compound & system & functional & remark & result \\
\hline
amorphous SiO2 with 4.1 OH per nm² & reaction O-H* + (O)2AlMe* → (O)3Al* + CH4 (later ligand exchange; following O-H* + AlMe3 → O-AlMe2* + CH4 and then O-H* + O-AlMe2* → (O)2AlMe* + CH4; the grafted Al is bonded to two O and one OH of the surface), 1.45 nm² cell & r²SCAN+rVV10 & one patch of a glass that a learned potential made & H-C distance at the transition state (a bond that the reaction forms) 1.51 Å; O-H distance at the transition state (a bond that the reaction breaks) 1.19 Å; Al-C distance at the transition state (a bond that the reaction breaks) 2.06 Å; lower bound on the transition state's imaginary frequency 1234 cm-1 \\
otherwise H-covered (000-1) surface of 4H-SiC & reaction SiH3* → SiH2* + H* (decomposition of an adsorbed fragment; the group's H moves to a surface C atom that is two bonds from its site) at two neighbouring top atoms (C-SiH3 and bare C), 0.98 nm² slab cell & r²SCAN+rVV10 & - & H-C distance at the transition state (a bond that the reaction forms) 1.56 Å; Si-H distance at the transition state (a bond that the reaction breaks) 1.74 Å; lower bound on the transition state's imaginary frequency 1465 cm-1 \\